Pt2Pd2GeSi3 (Pm), [100] axis strained uniaxially by -2.4% by DFT (r2SCAN) => electronic DOS in a window of about ±0.2 eV centered on the Fermi energy 0.254 states/eV per atom, total energy per atom referenced to zero strain 5.384 meV per atom, uniaxial normal stress (compression negative) -4.951 GPa
Ag2Ni3 (R-3m) by AM05 => calculated energy gap 0.0 eV
ordered BiTe0.5Se0.5 (P3m1) by GFN1-xTB (tight binding) => G_VRH 17.71 GPa, modulus of elasticity (Hill average) 48.58 GPa, elastic modulus C11 92.58 GPa, elastic modulus C12 46.64 GPa, elastic modulus C13 54.44 GPa, elastic modulus C33 73.64 GPa
HfSn3O8 (C222) by DFT-PBEsol => atomic volume 14 Å^3/atom
LaIrGe3 (I4mm), +1% biaxial strain in the (001) plane by DFT (r2SCAN) => atomic volume 20 Å^3/atom
CdSnN2 (R3m) by MACE-MPA-0 (machine-learned potential) => softest optical mode frequency at q = 0 (negative if unstable) 67.87 cm^-1
AgCd2AlS4 (Pmn2_1), under biaxial strain of +3% in the (001) plane, other dimensions fixed by DFT-PBE => calculated smallest direct gap 1.384 eV
ordered Ge0.25Sn0.375Si0.375 (R3m), under an applied pressure of 2 GPa by DFT-PBEsol => a-axis length 4.145 Å, lattice parameter c 40.58 Å, ρ_calc 4.831 g/cc, average nearest-neighbour interatomic distance 2.490 Å, shortest Sn–X distance (X in the first shell) 2.552 Å, longest Sn–X distance (X = first-shell neighbor) 2.628 Å
Nb2CoCuSn2 (P3m1) by DFT-PBE => atomic volume 17 Å^3/atom
AlPO4 (I-4), under biaxial strain of -1% in the (001) plane by HSE06@PBE => calculated smallest direct gap 7.719 eV
La2YAl3O9 (Cmmm), under biaxial strain of +1.6% in the (001) plane by HSE06@PBE => calculated energy gap 4.7 eV
Li2NbBiO6 (R-3), [0001] axis strained uniaxially by +0.75% by PET-OMAD-S+D3(BJ) (machine-learned potential) => atomic volume 11 Å^3/atom